DFT results

We ran r2SCAN+SOC on electron carriers in tin niobate (#146) (remark: The electrons are so heavy that they may hop rather than move in bands, which the calculation assumes) and found that its thermoelectric power (TEP) at 900 K with doping of 1e+18 per cubic centimetre is -793 μV K⁻¹, its thermoelectric power (TEP) at 900 K with doping of 1e+19 per cubic centimetre is -595 μV K⁻¹, its thermoelectric power (TEP) at 900 K with doping of 1e+20 per cubic centimetre is -396 μV K⁻¹ and its thermoelectric power (TEP) at 900 K with doping of 1e+21 per cubic centimetre is -200 μV K⁻¹.